HISS run on an O dangling bond (backed by one Si) with F in place of the O near the interface of SiO2 on Si(110), 5.8 Å into the amorphous SiO2 from interface 1 (remark: one site in one model; not checked against measurements) finished: passivation reaction energy (exothermic negative), exchanging atoms with F₂ and O₂ gas molecules, Fermi level at mid-gap of silicon = -3.07 eV